First-principles data

## SiO₂ on (001)-oriented Si, added Br atom (bonded to 1 Si at 2.20 Å; 2.7 Å into the amorphous SiO2 from the interface) at a Si dangling bond (backed by three O) with added Br (charge 0; 2.9 Å into the amorphous SiO2 from the interface) in a stack
DFT-HSE06 results
remark: one small model of the interface
intrinsic-atomic-orbital (IAO) charge of Br (ground state): -0.21 e